According to DFT (r2SCAN), vacancy-compensated Ca-doped Pca2₁ ZrO2, Ca on 3.12% of cation sites and vacancies on 1.56% of O sites ((001) film, -1% biaxial strain, Zr31CaO63 SQS cell, homogeneous polarization switching via the tetragonal phase) (remark: the same calculation in r2SCAN+rVV10 missed its lab check; real films switch at far lower fields) has an intrinsic coercive field from max. dE/dP along the path, forward switching of 8.1 MV/cm and a theoretical intrinsic coercivity from the steepest slope of the polarization-reversal path, backward of 5.8 MV/cm.
At the DFT (r2SCAN) level, polar orthorhombic (Pca21) Hf0.5Zr0.5O2 with La on 3.12% of the cation sites and Ta on 3.12% of the cation sites (stress-free, one quasi-random Hf15Zr15LaTaO64 cell, uniform polarization reversal with oxygen crossing the cation planes, through Pbcm) (remark: the same calculation in r2SCAN+rVV10 missed its lab check; real films switch at far lower fields) shows an intrinsic coercive field from max. dE/dP along the path, forward switching of 16.7 MV/cm and a theoretical intrinsic coercivity from the steepest slope of the polarization-reversal path, backward of 17.2 MV/cm.
According to r2SCAN+rVV10, vacancy-compensated Co-doped Pca2₁ Hf0.5Zr0.5O2, Co on 6.25% of cation sites and vacancies on 3.12% of O sites (unstressed, a single quasi-random Hf15Zr15Co2O62 supercell, uniform P reversal in which polar and spacer layers trade places) (remark: this method missed its lab check; real films switch at far lower fields) has an intrinsic coercive field from max. dE/dP along the path, forward switching of 9.8 MV/cm and a theoretical intrinsic coercivity from the steepest slope of the polarization-reversal path, backward of 4.7 MV/cm.
At the r2SCAN+rVV10 level, vacancy-compensated Ca-doped Pca2₁ HfO2, Ca on 3.12% of cation sites and vacancies on 1.56% of O sites (Hf31CaO63 SQS (one configuration), (111) film strained biaxially by -1%, collective polarization reversal, anions crossing the cation planes, Pbcm-mediated) (remark: this method missed its lab check; real films switch at far lower fields) shows an intrinsic coercive field from max. dE/dP along the path, forward switching of 19.7 MV/cm and a theoretical intrinsic coercivity from the steepest slope of the polarization-reversal path, backward of 18.7 MV/cm.
According to DFT-LDA, polar orthorhombic (Pca21) HfO2 with Ce on 9.38% of the cation sites (zero stress, one Hf29Ce3O64 SQS supercell, coherent switching, oxygen moving across the cation planes, Pbcm pathway) (remark: the same calculation in r2SCAN+rVV10 missed its lab check; real films switch at far lower fields) has an intrinsic coercive field from max. dE/dP along the path, forward switching of 18.2 MV/cm and a theoretical intrinsic coercivity from the steepest slope of the polarization-reversal path, backward of 18.0 MV/cm.
At the DFT (PBEsol) level, wurtzite GaN with Ca on 16.7% of the cation sites and Ti on 16.7% of the cation sites (stress-free, one quasi-random Ga32Ca8Ti8N48 cell, uniform polarization reversal through the layered hexagonal structure) (remark: the same calculation in r2SCAN+rVV10 missed its lab check; real films switch at far lower fields) shows an intrinsic coercive field from max. dE/dP along the path, forward switching of 24.4 MV/cm and a theoretical intrinsic coercivity from the steepest slope of the polarization-reversal path, backward of 24.4 MV/cm.
According to r2SCAN+rVV10, vacancy-compensated Y-doped Pca2₁ Hf0.5Zr0.5O2, Y on 6.25% of cation sites and vacancies on 1.56% of O sites (film orientation (111), biaxial strain -1%, one Hf15Zr15Y2O63 SQS, switching path: uniform, polar ↔ spacer layer swap) (remark: this method missed its lab check; real films switch at far lower fields) has an intrinsic coercive field from max. dE/dP along the path, forward switching of 10.3 MV/cm and a theoretical intrinsic coercivity from the steepest slope of the polarization-reversal path, backward of 8.5 MV/cm.
At the DFT-LDA level, polar orthorhombic (Pca21) Hf0.5Zr0.5O2 with Nb on 12.5% of the cation sites and compensating vacancies on 3.12% of the cation sites (stress-free, one quasi-random Zr14Hf13Nb4O64 cell, uniform polarization reversal with oxygen crossing the cation planes, through Pbcm) (remark: the same calculation in r2SCAN+rVV10 missed its lab check; real films switch at far lower fields) shows an intrinsic coercive field from max. dE/dP along the path, forward switching of 18.6 MV/cm and a theoretical intrinsic coercivity from the steepest slope of the polarization-reversal path, backward of 19.2 MV/cm.
At the DFT-LDA level, polar orthorhombic (Pca21) HfO2 with Ti on 9.38% of the cation sites (zero stress, one Hf29Ti3O64 SQS supercell, coherent switching, oxygen moving across the cation planes, Pbcm pathway) (remark: the same calculation in r2SCAN+rVV10 missed its lab check; real films switch at far lower fields) shows an intrinsic coercive field from max. dE/dP along the path, forward switching of 17.3 MV/cm and a theoretical intrinsic coercivity from the steepest slope of the polarization-reversal path, backward of 17.4 MV/cm.
At the r2SCAN+rVV10 level, wurtzite-structure AlN with 33.3% of its cation sites occupied by Gd (film orientation (0001), biaxial strain +1%, one Al32Gd16N48 SQS, switching path: uniform, via layered hexagonal) (remark: this method missed its lab check; real films switch at far lower fields) shows an intrinsic coercive field from max. dE/dP along the path, forward switching of 30.1 MV/cm and a theoretical intrinsic coercivity from the steepest slope of the polarization-reversal path, backward of 30.6 MV/cm.
According to DFT (r2SCAN), polar orthorhombic (Pca21) Hf0.5Zr0.5O2 with Nb on 12.5% of the cation sites and N on 6.25% of the anion sites (stress-free, one quasi-random Hf14Zr14Nb4O60N4 cell, uniform polarization reversal with the polar and spacer layers swapping roles) (remark: the same calculation in r2SCAN+rVV10 missed its lab check; another path to the same state is lower; real films switch at far lower fields) has an intrinsic coercive field from max. dE/dP along the path, forward switching of 13.0 MV/cm and a theoretical intrinsic coercivity from the steepest slope of the polarization-reversal path, backward of 8.4 MV/cm.
According to DFT-LDA, vacancy-compensated Cd-doped Pca2₁ HfO2, Cd on 6.25% of cation sites and vacancies on 3.12% of O sites (unstressed, a single quasi-random Hf30Cd2O62 supercell, uniform P reversal in which polar and spacer layers trade places) (remark: the same calculation in r2SCAN+rVV10 missed its lab check; real films switch at far lower fields) has an intrinsic coercive field from max. dE/dP along the path, forward switching of 13.5 MV/cm and a theoretical intrinsic coercivity from the steepest slope of the polarization-reversal path, backward of 8.0 MV/cm.
At the DFT (PBEsol) level, polar orthorhombic (Pca21) ZrO2 with Gd on 6.25% of the cation sites and compensating vacancies on 1.56% of the O sites ((001) film at +2% biaxial strain, one quasi-random Zr30Gd2O63 cell, uniform polarization reversal with the polar and spacer layers swapping roles) (remark: the same calculation in r2SCAN+rVV10 missed its lab check; real films switch at far lower fields) shows an intrinsic coercive field from max. dE/dP along the path, forward switching of 22.1 MV/cm and a theoretical intrinsic coercivity from the steepest slope of the polarization-reversal path, backward of 21.6 MV/cm.
At the DFT (r2SCAN) level, the polar Pca2₁ phase of HfO2 with 6.25 cat.% Al and 6.25 cat.% Nb (unstressed, one Hf28Al2Nb2O64 SQS, uniform polarization inversion, polar → tetragonal → reversed polar) (remark: the same calculation in r2SCAN+rVV10 missed its lab check; the tetragonal structure is distorted; real films switch at far lower fields) shows an intrinsic coercive field from max. dE/dP along the path, forward switching of 9.9 MV/cm and a theoretical intrinsic coercivity from the steepest slope of the polarization-reversal path, backward of 10.5 MV/cm.
At the DFT (r2SCAN) level, polar orthorhombic (Pca21) ZrO2 with Ti on 6.25% of the cation sites (film orientation (001), biaxial strain -3%, one Zr30Ti2O64 SQS, switching path: uniform, polar ↔ spacer layer swap) (remark: the same calculation in r2SCAN+rVV10 missed its lab check; real films switch at far lower fields) shows an intrinsic coercive field from max. dE/dP along the path, forward switching of 12.2 MV/cm and a theoretical intrinsic coercivity from the steepest slope of the polarization-reversal path, backward of 12.2 MV/cm.
According to DFT (r2SCAN), polar orthorhombic (Pca21) Hf0.5Zr0.5O2 with Ga on 6.25% of the cation sites and compensating vacancies on 1.56% of the O sites ((001) film at +1% biaxial strain, one quasi-random Hf15Zr15Ga2O63 cell, uniform polarization reversal with oxygen crossing the cation planes, through Pbcm) (remark: the same calculation in r2SCAN+rVV10 missed its lab check; real films switch at far lower fields) has an intrinsic coercive field from max. dE/dP along the path, forward switching of 18.0 MV/cm and a theoretical intrinsic coercivity from the steepest slope of the polarization-reversal path, backward of 16.1 MV/cm.
At the DFT (r2SCAN) level, polar orthorhombic (Pca21) Hf0.5Zr0.5O2 with Al on 6.25% of the cation sites and compensating vacancies on 1.56% of the O sites ((001) film at -2% biaxial strain, one quasi-random Hf15Zr15Al2O63 cell, uniform polarization reversal through the tetragonal structure) (remark: the same calculation in r2SCAN+rVV10 missed its lab check; real films switch at far lower fields) shows an intrinsic coercive field from max. dE/dP along the path, forward switching of 9.0 MV/cm and a theoretical intrinsic coercivity from the steepest slope of the polarization-reversal path, backward of 6.6 MV/cm.
According to r2SCAN+rVV10, the polar Pca2₁ phase of ZrO2 with 3.12 cat.% Ca and 3.12 cat.% Mo (zero stress, one Zr30CaMoO64 SQS supercell, coherent switching, oxygen moving across the cation planes, Pbcm pathway) (remark: this method missed its lab check; real films switch at far lower fields) has an intrinsic coercive field from max. dE/dP along the path, forward switching of 14.0 MV/cm and a theoretical intrinsic coercivity from the steepest slope of the polarization-reversal path, backward of 14.4 MV/cm.
At the DFT (PBEsol) level, wurtzite Al0.75Sc0.25N with La on 4.17% of the cation sites (stress-free, one quasi-random Al34Sc12La2N48 cell, uniform polarization reversal through the layered hexagonal structure) (remark: the same calculation in r2SCAN+rVV10 missed its lab check; real films switch at far lower fields) shows an intrinsic coercive field from max. dE/dP along the path, forward switching of 16.5 MV/cm and a theoretical intrinsic coercivity from the steepest slope of the polarization-reversal path, backward of 15.8 MV/cm.
At the r2SCAN+rVV10 level, Zn/Mo co-substituted wurtzite AlN with cation-site fractions of 6.25% Zn and 2.08% Mo (σ = 0, Al44Zn3MoN48 SQS (one configuration), homogeneous P reversal, wurtzite → h-BN-like → inverted wurtzite) (remark: this method missed its lab check; real films switch at far lower fields) shows an intrinsic coercive field from max. dE/dP along the path, forward switching of 27.9 MV/cm and a theoretical intrinsic coercivity from the steepest slope of the polarization-reversal path, backward of 28.7 MV/cm.
According to r2SCAN+rVV10, wurtzite-structure AlN with 8.33% of its cation sites occupied by Lu (film orientation (0001), biaxial strain +3%, one Al44Lu4N48 SQS, switching path: uniform, via layered hexagonal) (remark: this method missed its lab check; real films switch at far lower fields) has an intrinsic coercive field from max. dE/dP along the path, forward switching of 22.0 MV/cm and a theoretical intrinsic coercivity from the steepest slope of the polarization-reversal path, backward of 22.0 MV/cm.
At the DFT (r2SCAN) level, vacancy-compensated Gd-doped Pca2₁ Hf0.5Zr0.5O2, Gd on 6.25% of cation sites and vacancies on 1.56% of O sites (film orientation (111), biaxial strain -1%, one Hf15Zr15Gd2O63 SQS, switching path: uniform, polar ↔ spacer layer swap) (remark: the same calculation in r2SCAN+rVV10 missed its lab check; real films switch at far lower fields) shows an intrinsic coercive field from max. dE/dP along the path, forward switching of 10.3 MV/cm and a theoretical intrinsic coercivity from the steepest slope of the polarization-reversal path, backward of 7.6 MV/cm.
At the DFT-LDA level, vacancy-compensated Sc-doped Pca2₁ ZrO2, Sc on 6.25% of cation sites and vacancies on 1.56% of O sites ((001) film, -1% biaxial strain, Zr30Sc2O63 SQS cell, homogeneous polarization switching via the tetragonal phase) (remark: the same calculation in r2SCAN+rVV10 missed its lab check; real films switch at far lower fields) shows an intrinsic coercive field from max. dE/dP along the path, forward switching of 7.9 MV/cm and a theoretical intrinsic coercivity from the steepest slope of the polarization-reversal path, backward of 7.6 MV/cm.
At the r2SCAN+rVV10 level, vacancy-compensated Zn-doped Pca2₁ ZrO2, Zn on 9.38% of cation sites and vacancies on 4.69% of O sites (zero stress, one Zr29Zn3O61 SQS supercell, coherent switching, oxygen moving across the cation planes, Pbcm pathway) (remark: this method missed its lab check; real films switch at far lower fields) shows an intrinsic coercive field from max. dE/dP along the path, forward switching of 14.5 MV/cm and a theoretical intrinsic coercivity from the steepest slope of the polarization-reversal path, backward of 10.7 MV/cm.
According to DFT-LDA, polar orthorhombic (Pca21) ZrO2 with Sn on 3.12% of the cation sites and uncompensated vacancies on 1.56% of the O sites (stress-free, one quasi-random Zr31SnO63 cell, uniform polarization reversal with the polar and spacer layers swapping roles) (remark: the same calculation in r2SCAN+rVV10 missed its lab check; real films switch at far lower fields) has an intrinsic coercive field from max. dE/dP along the path, forward switching of 9.4 MV/cm and a theoretical intrinsic coercivity from the steepest slope of the polarization-reversal path, backward of 7.3 MV/cm.
According to DFT (r2SCAN), vacancy-compensated Ba-doped Pca2₁ ZrO2, Ba on 3.12% of cation sites and vacancies on 1.56% of O sites (film orientation (001), biaxial strain 0%, one Zr31BaO63 SQS, switching path: uniform, polar ↔ spacer layer swap) (remark: the same calculation in r2SCAN+rVV10 missed its lab check; real films switch at far lower fields) has an intrinsic coercive field from max. dE/dP along the path, forward switching of 9.3 MV/cm and a theoretical intrinsic coercivity from the steepest slope of the polarization-reversal path, backward of 7.0 MV/cm.
According to DFT (r2SCAN), vacancy-compensated Sb-doped Pca2₁ Hf0.5Zr0.5O2, Sb on 12.5% of cation sites and vacancies on 3.12% of O sites (unstressed, one Hf14Zr14Sb4O62 SQS, uniform polarization inversion, polar → tetragonal → reversed polar) (remark: the same calculation in r2SCAN+rVV10 missed its lab check; real films switch at far lower fields) has an intrinsic coercive field from max. dE/dP along the path, forward switching of 16.5 MV/cm and a theoretical intrinsic coercivity from the steepest slope of the polarization-reversal path, backward of 8.5 MV/cm.
At the DFT-LDA level, polar orthorhombic (Pca21) Hf0.5Zr0.5O2 with Sc on 3.12% of the cation sites and Ta on 3.12% of the cation sites (stress-free, one quasi-random Hf15Zr15ScTaO64 cell, uniform polarization reversal through the tetragonal structure) (remark: the same calculation in r2SCAN+rVV10 missed its lab check; real films switch at far lower fields) shows an intrinsic coercive field from max. dE/dP along the path, forward switching of 14.7 MV/cm and a theoretical intrinsic coercivity from the steepest slope of the polarization-reversal path, backward of 14.9 MV/cm.
At the DFT (PBEsol) level, wurtzite Al0.75Sc0.25N with Gd on 16.7% of the cation sites (stress-free, one quasi-random Al28Sc12Gd8N48 cell, uniform polarization reversal through the layered hexagonal structure) (remark: the same calculation in r2SCAN+rVV10 missed its lab check; real films switch at far lower fields) shows an intrinsic coercive field from max. dE/dP along the path, forward switching of 12.3 MV/cm and a theoretical intrinsic coercivity from the steepest slope of the polarization-reversal path, backward of 13.9 MV/cm.
At the DFT-LDA level, wurtzite-structure Al0.67Sc0.33N with 50% of its cation sites occupied by Ga (σ = 0, Ga24Sc16Al8N48 SQS (one configuration), homogeneous P reversal, wurtzite → h-BN-like → inverted wurtzite) (remark: the same calculation in r2SCAN+rVV10 missed its lab check; real films switch at far lower fields) shows an intrinsic coercive field from max. dE/dP along the path, forward switching of 16.5 MV/cm and a theoretical intrinsic coercivity from the steepest slope of the polarization-reversal path, backward of 16.5 MV/cm.
According to DFT-LDA, polar orthorhombic (Pca21) ZrO2 with Mg on 3.12% of the cation sites and compensating vacancies on 1.56% of the O sites ((111) film at -2% biaxial strain, one quasi-random Zr31MgO63 cell, uniform polarization reversal with oxygen crossing the cation planes, through Pbcm) (remark: the same calculation in r2SCAN+rVV10 missed its lab check; real films switch at far lower fields) has an intrinsic coercive field from max. dE/dP along the path, forward switching of 13.5 MV/cm and a theoretical intrinsic coercivity from the steepest slope of the polarization-reversal path, backward of 13.6 MV/cm.
At the DFT (PBEsol) level, polar Pca2₁ Hf0.5Zr0.5O2 with cation-site Gd and anion-site F fractions of 6.25% and 3.12% respectively (unstressed, one Hf15Zr15Gd2O62F2 SQS, uniform polarization inversion, polar → tetragonal → reversed polar) (remark: the same calculation in r2SCAN+rVV10 missed its lab check; real films switch at far lower fields) shows an intrinsic coercive field from max. dE/dP along the path, forward switching of 12.0 MV/cm and a theoretical intrinsic coercivity from the steepest slope of the polarization-reversal path, backward of 11.4 MV/cm.